First-principles data

Task: estimate the r2SCAN result for ThO2 [Fm-3m].
Answer: unit-cell parameter a 5.602 Å
Experiment gives it a = 5.6 Å.